Simulation summary

low-density amorphous structure of InGaZnO4 at 4.75 grams per cubic centimetre, O atom (neighbours Ga at 1.94 Å (which has 4 O), Zn at 2.07 Å (4 O), In at 2.08 Å (4 O), Zn at 2.18 Å (4 O)), defect-free quenched configuration #8, spectral broadening 1 eV, measured ZnO peak used as the energy calibration standard by r2SCAN with half a core hole (remark: such values missed their lab check; a learned potential made the glass) -> leading-edge position of the O K-edge XAS at σ_abs = 0.25 Mb 531.28 eV, O K-edge XAS centroid (528–548 eV) 538.65 eV, position of the 1st of 2 absorption peaks at the O K edge 536.0 eV, absorption peak position E_peak at the O K edge (peak 2 of 2) 541.9 eV